DFT results

- a-InGaZnO4 at a low density of 5.53 g/cm³, O atom (bonded to 1 Ga and 2 Zn; 2.62 Å from the defect) at interstitial H (charge -1; as H on metal; nearest metals Zn at 1.7 Å, Zn at 1.9 Å, Zn at 2.1 Å, Ga at 2.7 Å and Zn at 2.7 Å): r2SCAN meta-GGA (remark: not checked against measurements; a learned potential made the glass; usually not the lowest form at this charge; without the cell's charged background, about 0.2 eV higher per unit of positive charge; with the core hole its sign may differ) initial-state O 1s binding-energy shift (relative to its element's mean in the defect-free film) -0.60 eV, initial-state O 1s binding-energy shift (relative to the same atom without the defect) -0.22 eV
- zinc-blende GaP [F-43m], O on P's site, net spin 1 μB at charge 0 and 0 μB at charge -1: DD-r2SCAN (remark: one vibration describes it poorly; from an extrapolated curve; such barriers missed their lab check, and real ones can be far lower) classical capture barrier from the configuration-coordinate curves (hole capture at charge -1) 0.17 eV
- Si(110) covered with hydrogen except at the reacting site, band of the Si-H stretch of SiH bonded to three Si (2 modes per cell) at the reacting site after the step SiH2Cl* → SiH* + HCl(g) (at two bonded surface atoms (Si-SiH2Cl and Si-H)), simulation cell of 1.3 nm²: DFT (PBEsol) (remark: the product may have lower forms) mean length of the stretching bonds 1.509 Å
- KPb2 [P63/mmc], r2SCAN structure: r2SCAN + spin-orbit coupling mean Fermi velocity 5.54 ×10⁵ m/s
- amorphous mixed oxide of indium, gallium and zinc in the atomic proportions 2:2:1, O atom (bonded to 2 In and 1 Ga; to 3 In and 1 Ga without the defect; 3.77 Å from the defect) at interstitial H (charge -1; as a hydroxyl; nearest metals Ga at 2.4 Å, In at 2.4 Å, Zn at 2.5 Å, Zn at 2.7 Å and In at 3.1 Å): r2SCAN meta-GGA (remark: not checked against measurements; a learned potential made the glass; metals trap two of the electrons, and in HSE06 such forms are almost never as stable as charge +1; includes a lasting rearrangement of the glass; without the cell's charged background, about 0.2 eV higher per unit of positive charge; with the core hole its sign may differ) initial-state O 1s binding-energy shift (relative to its element's mean in the defect-free film) -0.15 eV, initial-state O 1s binding-energy shift (relative to the same atom without the defect) -0.43 eV
- amorphous mixed oxide of indium, gallium and zinc in the atomic proportions 10:1:1, Ga atom (bonded to 4 O; 3.62 Å from the defect) at an O vacancy (charge +2; the missing O was bonded to 2 In, 1 Ga and 1 Zn; nearest metals Zn at 1.9 Å, In at 2.3 Å, In at 2.5 Å, Ga at 2.5 Å and Ga at 3.6 Å): HSE06 on r2SCAN geometries (remark: such values missed their lab check; a learned potential made the glass; the sign means little, as η is near 1) quadrupole coupling C_Q of ⁷¹Ga -15.6 MHz
- octafluorocyclobutane adsorbed on hydroxylated α-Al2O3(0001), with 15.3 bridging OH per nm², coverage 0.73 per nm², intact: r2SCAN+rVV10 shortest hydrogen bond (O-H···F, from the surface's H to the acceptor) 2.20 Å, largest change in C-F bond length on adsorption 0.013 Å
- gas-phase dissociative ionization e⁻ + ZrCp(NMe2)3 → ZrCp(NMe2)2 + NMe2⁺ + 2 e⁻: PBE0-D3(BJ)//ωB97X-D3(BJ) (remark: not checked against measurements; a ground state's spin is unsure; the ion is taken intact, though it has a lower isomer) thermochemical threshold energy at 0 K 12.09 eV
- excess Rh atom dissolved in methylated organosilicate (SiCOH), one –CH3 per Si, charge state 0, averaged over cells: r2SCAN+rVV10 on r2SCAN geometries (remark: not checked against measurements; the glass is a bond-switching model) barrier to migrate 10 Å from its lowest site 1.34 eV
- amorphous indium-zinc oxide (1:1 In:Zn), In atom (bonded to 6 O; 3.93 Å from the defect) at interstitial H (charge +1; as a hydroxyl; nearest metals Zn at 2.4 Å, Zn at 2.6 Å, In at 2.6 Å, In at 2.8 Å and In at 3.0 Å): LAK on r2SCAN geometries (remark: such values missed their lab check, which had only other elements; a learned potential made the glass) quadrupole coupling C_Q of ¹¹⁵In -242 MHz
- gas-phase dissociative ionization e⁻ + Ga(O)Me → GaMe + O⁺ + 2 e⁻: B2GP-PLYP-D3(BJ)//ωB97X-D3(BJ) (remark: not checked against measurements) thermochemical threshold energy at 0 K 18.13 eV
- amorphous HfO2 with 6.7 OH per nm², reaction OH* + CF3COOH → O2CCF3* + H2O, 1.19 nm² cell, gas at 10 Pa: transition-state theory on rev-vdW-DF2//r2SCAN+rVV10 (remark: not checked against measurements; an upper limit; one patch of a glass that a learned potential made; with estimated vibrations) Arrhenius activation energy of desorption of the gaseous product (250 °C) 0.51 eV, log10 of the rate constant of desorption of the gaseous product in s⁻¹ (250 °C) 10.9
- Ta(NMe2)5 adsorbed on dried amorphous SiO2, with strained, exposed Si and 1.4 free OH per nm², molecularly adsorbed at 0.69 per nm²: r2SCAN+rVV10 (remark: one small patch, and a learned potential made the glass; the surface is metastable, as it has a lower form; at best metastable, as a reacted form is lower in r2SCAN+rVV10) net Bader charge on the adsorbate 0.06 e, vacuum level shift on adsorption -1.71 eV
- the gas-phase reaction PH2Me → PH2 + Me: PBE0-D3(BJ) P-C distance to the leaving ligand in the reactant 1.850 Å, total Wiberg-Mayer bond order to the leaving ligand 1.01, relaxed force constant of the bond that breaks 281 N/m, Bader charge on the leaving ligand in the reactant -0.46 e, electronic dissociation energy to unrelaxed fragments 349 kJ/mol
- a stack of SiO2 on relaxed Si0.75Ge0.25(001), interface 2: r2SCAN meta-GGA (remark: one small model of the interface; the alloy is an ordered stand-in; the same calculation in HSE06 missed its lab check) valence band offset (VBM of Si0.75Ge0.25 less that of amorphous SiO2) 3.42 eV, conduction band offset (CBM of amorphous SiO2 less that of Si0.75Ge0.25) 2.28 eV
- gaseous BCl2(NMe2)⁺, doublet, cation of: dichloro(dimethylamino)borane: ωB97X-D3(BJ) B-Cl distance (center to ligand) 1.709 Å, B-N distance 1.519 Å, Cl-B-Cl angle 126 degrees, Cl-B-N angle 117 degrees